With DFT-r2SCAN, we obtain for orthorhombic ordered Sr0.5Ca0.5PdO3 in Amm2 (-0.8% [010] uniaxial strain) (remark: doubtful) a CBM effective mass of 1.20 mₑ. With DFT-PBEsol, we obtain for tetragonal MnRbSe2 in I-4m2 an a of 3.944 Å, a c-axis length of 13.85 Å, a mass density of 4.601 g/cm^3 and a ⟨dNN⟩ of 2.672 Å. Calculations on trigonal Mn2O6Y in P-31m with DFT-r2SCAN yield a DOS near EF (about ±0.2 eV) of 0.515 states/eV per atom, a spin polarization P close to the Fermi level of 100 % and a highest spin moment of any atom of 2.619 μ_B. Calculations on orthorhombic ordered Si0.5Sn0.5 in Pnnm with DFT-r2SCAN yield a volume per atom of 27.0 Å³ per atom. With DFT-HSE06, we obtain for monoclinic BeHg4MgS6 in Cm a computed direct band gap of 1.692 eV and a directional harmonic mean hole mass ⟨1/mh*⟩⁻¹ of 0.444 mₑ. Calculations on V4GaB in P4/mcc with rSCAN yield a DOS near EF (about ±0.4 eV) of 0.633 states/eV per atom. With DFT-HSE06, we obtain for Tl2MnSiS4 in I-42m a net spin moment of 0.00 μB per atom. With vdW-DF2, we obtain for rhombohedral AlFeGaSc4Zn in R3m a DOS near EF (about ±0.2 eV) of 0.556 states/eV per atom. Calculations on Rb2Cd2SbBi in P4mm with DFT-r2SCAN yield an enthalpy of formation of -0.47 eV atom⁻¹. With DFT-PBEsol, we obtain for orthorhombic Fe6NiPt5 in Immm (remark: without LO-TO splitting) a highest-frequency Γ mode without LO–TO splitting of 259 1/cm. Calculations on cubic AgNb3 in Pm-3n with DFT-PBEsol yield a volume per atom of 17.4 Å³ per atom. Calculations on orthorhombic Mg2Pb3S3Se2 in Imm2 (+2% biaxial (001) strain at constant perpendicular cell length) with DFT-r2SCAN yield a directional harmonic mean hole mass ⟨1/mh*⟩⁻¹ of 0.285 mₑ, a strain-induced change in total energy of 7.651 meV per atom and a mean biaxial stress (tension positive) of 2.459 GPa. Calculations on Y2O in P-3m1 with DFT-HSE06 yield a computed energy band gap of 0.00 eV. With DFT-r2SCAN, we obtain for PdAu2AgIn2 in R3m a volume per atom of 21.3 Å³ per atom. With r2SCAN+D3(BJ), we obtain for In2Ga2S3Se in R3m an a of 3.772 Å, a c-axis length of 48.07 Å, a mass density of 4.576 g/cm^3 and a ⟨dNN⟩ of 2.457 Å. Calculations on C6H7IO3 in P1 with HSE06+D3 yield a computed energy band gap of 5.35 eV.